DFT results

1. C4H8CuN2O4 (P21/c), at a pressure of 4 GPa: MVS net magnetic moment μ 0.1 μB per atom
2. FeN (I4/mmm): DFT (PBEsol) net magnetic moment μ 0.0 μB per atom